First-principles data

compound & symmetry & system & functional & remark & result \\
\hline
Fe in place of Ti paired with a vacancy of O at the head-to-tail 90° domain wall on (101) in tetragonal PbTiO3 & - & charge +1, defect at (0.5, 0.5, 0.5) and (0.5, 0, 0.5) of the non-polar parent's cell, one defect per 89 Å² of wall & r2SCAN+rVV10 & not checked against measurements; the periodic cell distorts the wall's potential step; uncorrected for its images' field, which can attract the wall & defect binding energy at the domain wall, where positive values favor binding 0.261 eV; magnitude of the defect energy difference between the two domains 0.002 eV \\
Ru(0001), with a quarter layer of O in hcp hollows (2×2) & - & N atom (bonded to 3 C, and to Ru of the surface) of intact adsorbed NMe3, coverage 0.99 per nm² & RPBE ΔSCF on r2SCAN+rVV10 geometries & its lab check passed, but had no case like this & nitrogen 1s electron binding energy below the Fermi level after calibration against a single experimental peak 399.81 eV \\
m-HfO$_{2}$ & - & interstitial C, total magnetic moment 0 μB for q = +2 and 1 μB for q = +1 & DD-r2SCAN & the host also self-traps holes; such barriers missed their lab check, and real ones can be far lower & classical hole capture barrier at charge +1 from the configuration coordinate diagram 0.73 eV; E$_{b}$ (Marcus), hole capture, q = +1 0.87 eV \\
low-density amorphous SiO$_{2}$ & - & one CH4 molecule, transition state with closest guest–host pair H···O at 2.42 Å, in one cell's bottleneck, bounded by a ring of 10 Si plus 10 O and centred 2.79 Å from the nearest atom of the glass without the guest & r2SCAN+rVV10 & the glass is a bond-switching model & atoms-in-molecules (AIM) net molecular charge 0.00 e; largest bond distance within the molecule 1.093 angstrom; maximum atomic displacement of the glass 0.43 angstrom; glass strain energy 0.08 eV \\
CH$_{2}$CH on the Si-terminated (10$\bar{1}$2) surface of NbSi$_{2}$ & - & - & rev-vdW-DF2 & - & net adsorbate charge (Bader partitioning of the electron density) -1.22 e; work-function difference between the surface with and without the adsorbate, one adsorbate per 1.53 nm² -0.28 eV; highest harmonic vibrational frequency of the adsorbate 3043 cm-1 \\
amorphous Ga-Zn oxide (Ga:Zn = 2:1) & - & Ga atom (bonded to 4 O at 1.80 to 2.00 Å), defect-free, quenched sample 2 & LAK on r2SCAN geometries & such values missed their lab check; a learned potential made the glass & nuclear quadrupole coupling constant C_Q of ⁷¹Ga 23.7 MHz \\
[ZrCl(OH)(H$_{2}$O)$_{6}$]2+ cation in aqueous media & - & spin singlet, dodecahedral coordination & B3LYP-D4/C-PCM with 12 explicit outer waters & - & Zr–Cl bond length (avg.) 2.556 angstrom; average Zr–OH bond length 2.034 angstrom; d$_{avg}$(Zr–OH₂) 2.293 angstrom; number of H-bonds donated to outer-shell waters 10; number of solute–outer water hydrogen bonds with the solute as acceptor 2 \\
adlayer of SiH on Si-terminated IrSi(011) (axes b < a < c) & - & slab cell with a surface area of 1.57 nm² & rev-vdW-DF2 & not checked against measurements; at best metastable in rev-vdW-DF2; lies above a mixture of thinner and denser layers in rev-vdW-DF2 & average formation energy per adsorbate with respect to SiH$_{4}$ and H$_{2}$ gases, 11.4 adsorbates/nm² -0.53 eV \\
InGaZnO$_{4}$ & P2/m, monoclinic & O–Ga complex (O$_\text{i}$–Ga$_\text{Zn}$), Ga and Zn ordered in rows, charge -1, on the O site with 2 Ga at 1.89 to 1.90 Å and 2 Zn at 1.99 to 2.34 Å, atom: Ga with 6 O at 1.82 to 2.30 Å, part of the defect & DFT (r2SCAN) & - & ground-state Bader charge of Ga 1.99 e; Bader charge difference Δq of Ga (defective minus pristine crystal) 0.06 e \\
gas-phase electron–SiHFClI collision process yielding the SiHFCl⁺ fragment ion, a neutral I atom and 2 free electrons & - & - & CCSD(T)//ωB97X-D3(BJ) & not checked against measurements & thermochemical threshold at 0 K 11.23 eV \\
layer of Cl adatoms on the (111) surface of Rh & - & slab cell with a surface area of 1.01 nm² & optB88-vdW//rev-vdW-DF2 & - & adsorbate formation energy averaged over the layer, 1.0 nm⁻², with the chemical potential set by Cl$_{2}$(g) -2.15 eV; adsorbate formation energy averaged over the layer, 3.0 nm⁻², with the chemical potential set by Cl$_{2}$(g) -2.15 eV; adsorbate formation energy averaged over the layer, 4.0 nm⁻², with the chemical potential set by Cl$_{2}$(g) -2.14 eV; adsorbate formation energy averaged over the layer, 6.0 nm⁻², with the chemical potential set by Cl$_{2}$(g) -2.04 eV; adsorbate formation energy averaged over the layer, 7.0 nm⁻², with the chemical potential set by Cl$_{2}$(g) -1.98 eV; adsorbate formation energy averaged over the layer, 7.9 nm⁻², with the chemical potential set by Cl$_{2}$(g) -1.88 eV \\
amorphous In-Ga-Zn oxide (In:Ga:Zn = 3:1:2) & - & O atom (bonded to 3 In and 1 Ga; to 2 In and 1 Ga without the defect; 3.07 Å from the defect) at interstitial H (charge +1; as a hydroxyl; nearest metals In at 2.6 Å, In at 2.6 Å, In at 2.7 Å, In at 3.1 Å and In at 3.3 Å) & DFT (r2SCAN) & not checked against measurements; a learned potential made the glass; without the cell's charged background, about 0.2 eV higher per unit of positive charge; with the core hole its sign may differ & initial-state oxygen 1s core-electron binding energy minus its mean value in the film without defects -0.26 eV; O 1s binding energy shift without final-state effects, relative to the same atom in the absence of the defect 0.10 eV \\
gaseous Sc(vinyl)Cl2 & - & name: dichloro(vinyl)scandium & binary-encounter-Bethe (BEB) theory on Hartree-Fock orbitals with an ωB97M-V threshold & not checked against measurements; Hartree-Fock's electronic state may differ from DFT's & σ$_{ion}$ (total, electron impact, 100 eV) 13.6 Å²; σ$_{ion}$ (total, electron impact, 200 eV) 10.6 Å²; σ$_{ion}$ (total, electron impact, 500 eV) 6.17 Å²; σ$_{ion}$ (total, electron impact, 1000 eV) 3.73 Å² \\
P solute atom at the Σ9 (221) symmetric tilt grain boundary about the [1$\bar{1}$0] axis in body-centred cubic Mo & - & one Mo atom replaced by solute per 0.89 nm² of GB, 1.8 Å from the boundary plane & DFT (r2SCAN) & this method missed its lab check & solute segregation energy, referenced to a substitutional site in bulk Mo (negative values favour segregation) -1.71 eV \\
gas-phase reaction Ru(PF3)5 → Ru(PF3)4 + PF3 & - & - & a collision-limit estimate on ωB97M(2)//PBE0-D3(BJ) & not checked against measurements & log10 of an upper bound on the high-pressure rate constant in s⁻¹ at 200 °C -1.2; log10 of an upper bound on the high-pressure rate constant in s⁻¹ at 300 °C 2.5; log10 of an upper bound on the high-pressure rate constant in s⁻¹ at 400 °C 5.1 \\
homogeneous gas reaction RhCl3 + SiH2 → Rh(SiH2Cl)Cl2 (bond insertion) & - & - & PW6B95-D3(BJ)//ωB97X-D3(BJ) & the same calculation in ωB97M-V missed its lab check on transition metals' reaction enthalpies; a ground state's spin is unsure & 298 K reaction enthalpy -413.8 kJ mol⁻¹ \\
thermal ALD of NiSi2 on Si-terminated NiSi2(111) from Ni(acac)2, then SiH3CH3 & - & doses: 10 Pa for 2 s then 100 Pa for 10 s, with 5 s purges, acac: acetylacetonate & a mean-field microkinetic model on rev-vdW-DF2 (worse than guessing on published processes) & this model missed its lab check; the model has no sink for the precursor's carbon, so any that stays limits growth; saturation is unsure, as dense layers rebuild the surface; no growth of NiSi2, with solid SiO2 favoured; that may be false, as this functional puts deposition too far uphill; not yet steady & net Ni growth per cycle at 100 °C 0.0055 atoms/nm²; net Si growth per cycle at 100 °C 0.00 atoms/nm²; net Ni growth per cycle at 300 °C 0.00 atoms/nm²; net Si growth per cycle at 300 °C 0.0050 atoms/nm² \\
clean W(110) surface & - & reaction Mo(CO)6 → Mo(CO)5* + CO* at a full inhibitor layer of 1,3-dimethylimidazol-2-ylidene (bound by IMe → C5H7N2* + ½ H2; 3.4 per nm²), in-plane cell area 1.48 nm² & r2SCAN+rVV10 & other bonds change too & length of the reacting Mo–C bond in the transition-state structure 2.18 angstrom; length of the reacting Mo–W bond in the transition-state structure 4.46 angstrom; length of the reacting C–W bond in the transition-state structure 3.08 angstrom \\
monoclinic (P21/c) HfO2 with Al on 12.5% of the cation sites and compensating vacancies on 3.12% of the O sites, with the dopants clustered on neighbouring sites & - & σ = 0, Hf$_{28}$Al$_{4}$O$_{62}$ supercell & DFT (LDA) & not checked against measurements & energy relative to the polar o-phase (Pca2_1) -41.1 meV per formula unit \\
gas-phase dissociative ionization e⁻ + Pd(hfac)2 → Pd(hfac) + hfac⁺ (rearranged) + 2 e⁻ & - & hfac: hexafluoroacetylacetonato & ωB97M-V//ωB97X-D3(BJ) & not checked against measurements & thermochemical threshold at 0 K 13.31 eV \\
cleavage of free AlF$_{2}$Br⁺ into AlF$_{2}$ and Br with the charge retained on the Br fragment & - & - & ωB97M-V//ωB97X-D3(BJ) & not checked against measurements & ΔE$_{diss}$(0 K) 4.76 eV \\
bare Pt(111) & - & one impact of a neutral 6.8 eV Xe atom, incident at 45° from the normal, on a line that passes 1.69 Å from Pt at the top and 0.41 Å from Pt at the top, slab at 0 K & r2SCAN molecular dynamics & one trajectory, not a mean & maximum depth d$_{max}$ of Xe below the topmost host atom (negative above it) -2.01 angstrom; projectile–Pt distance of closest approach 2.21 angstrom; max. recoil KE of any Pt slab atom 1.05 eV \\
amorphous TiO2 with 4.1 OH per nm² & - & reaction Si(nPr)(OMe)3 → Si(nPr)(OMe)2* + OMe* (Si(nPr)(OMe)3 = trimethoxy(propyl)silane), 1.46 nm² cell, gas at 10 Pa & transition-state theory on rev-vdW-DF2//r2SCAN+rVV10 & this method missed its lab check on sticking probabilities; one patch of a glass that a learned potential made; the product can fall back, so it assumes a further step that takes 1 s & base-10 logarithm of the per-site net rate in s⁻¹ at 150 °C, assuming no competing reactions -2.6; base-10 logarithm of the per-site net rate in s⁻¹ at 250 °C, assuming no competing reactions -5.3; base-10 logarithm of the per-site net rate in s⁻¹ at 350 °C, assuming no competing reactions -7.2; base-10 logarithm of the per-site net rate in s⁻¹ at 450 °C, assuming no competing reactions -8.5 \\
amorphous Si$_{2}$N$_{2}$O functionalized with NH$_{2}$ at 1.7/nm², OH at 3.4/nm² and NH at 3.4/nm² & - & reaction O-H* + PCl3 → O-PCl2* + HCl, in-plane cell area 1.18 nm² & ωB97M-V//r2SCAN+rVV10 & not checked against measurements; its edge-sharing tetrahedra may be unusually reactive; one patch of a glass that a learned potential made; the slab has a lower form & E(separated products) − E(separated reactants) -0.46 eV; overall energy change from isolated reactants to isolated products (with annealing of the surface) -0.57 eV \\
wurtzite Al0.67Sc0.33N with Ge on 12.5% of the cation sites and compensating vacancies on 4.17% of the cation sites & - & stress-free, one quasi-random Al24Sc16Ge6N48 cell, lowest unconstrained path found for polarization reversal in 48 formula units & DFT (r2SCAN) & not checked against measurements & ΔE$_{sw}$ (switching barrier) 49.7 meV per formula unit \\
hydrogenated amorphous silicon nitride (SiN:H) with 20% H (modelled as Si44N62H26) & - & one NH3 molecule, at one cell's lowest site, centred 2 Å from the nearest atom of the undisturbed glass, closest contact N to H 1.86 Å & r2SCAN+rVV10 & not checked against measurements; the glass is a bond-switching model; for the intact gas, which may also react with the glass & binding energy of the dissolved species in the host (free gas as zero, negative if bound) -0.76 eV; ZPE correction to E$_{sol}$ 0.08 eV \\
aqueous-phase scission of the indium–oxygen bond in In(OH)$_{2}$(H$_{2}$O)-OIn(OH)$_{2}$(H$_{2}$O) (a molecular model for In$_{2}$O$_{3}$) by H$_{3}$PO$_{4}$ & - & 3 additional explicit water molecules, 1 M etchant, pathway in which the metal first binds the incoming group & LC-ωPBE-D3(BJ)/SMD//B3LYP-D4 & this method missed its lab check; the metal has fewer neighbors than in many solids, so may react far more easily than its film; the metal may hold too few waters; ωB97M-V's barriers on metals are below measured ones; forms with a further bridge, which can be much lower, were left out & overall free-energy barrier ΔG‡ (25 °C, largest climb from the reactants or any earlier minimum) 31.0 kJ mol⁻¹; log10 k (Eyring, per bond, k in s⁻¹, 25 °C, 1 M etchant) 7.4 \\
the gas-phase dissociative ionization e⁻ + Mo(EtCp)(CO)2 → Mo(CO)2 + EtCp⁺ + 2 e⁻ & - & - & r2SCAN-D4//ωB97X-D3(BJ) & not checked against measurements; a ground state's spin is unsure & thermochemical threshold at 0 K 11.95 eV \\
neutral As atom interacting with a neutral Pb atom in vacuum & - & lowest electronic state found, relative to the separated-atom limit & scalar-relativistic r2SCAN & not checked against measurements & E$_{int}$ at R = 0.8 Å 604.2 eV; E$_{int}$ at R = 0.9 Å 370.8 eV; E$_{int}$ at R = 1 Å 229.6 eV \\
a single O adatom on bare tetragonal W2N(001), of the β-Mo2N type & - & - & transition-state theory on rev-vdW-DF2 & the same calculation in r2SCAN+rVV10 missed its lab check on barriers; the surface is metastable, as it has a lower form & single-path hopping rate in the second most favorable direction at 25 °C 67 s⁻¹; single-path hopping rate in the second most favorable direction at 100 °C 10000 s⁻¹; single-path hopping rate in the second most favorable direction at 250 °C 3.1e+06 s⁻¹; single-path hopping rate in the second most favorable direction at 400 °C 7.3e+07 s⁻¹ \\
a-InGaO (In:Ga = 1:5) & - & Ga atom (neighbours O at 1.90, 1.90, 1.97, 1.99 and 2.02 Å; nearest metal Ga at 2.88 Å; 5.86 Å from the defect) at an O vacancy holding one H (charge 0; as H on metal; the missing O was bonded to 3 Ga; nearest metals Ga at 1.7 Å, Ga at 1.9 Å, Ga at 2.2 Å, In at 3.1 Å and Ga at 3.4 Å) & HSE06 on r2SCAN geometries & a learned potential made the glass; this form is never the stable one in HSE06 & s contribution to the local spin moment in the PAW sphere 0.008 electrons; spin-up minus spin-down p occupancy of the atom's PAW sphere 0.007 electrons; d-projected spin population within the atomic PAW sphere 0.001 electrons \\
elementary step Ta(HI)NI(ad) → TaNI(ad) + HI(ad) on ε-TaN(10$\bar{1}$1) terminated by N atoms & - & - & rev-vdW-DF2 & - & Ta–I distance in the transition state, breaking bond 3.29 angstrom; magnitude of the imaginary frequency at the transition state in the rigid-slab approximation 52 cm-1; net Bader charge of the adsorbate at the transition state -0.53 e; ZPVE correction to the forward barrier height -0.02 eV \\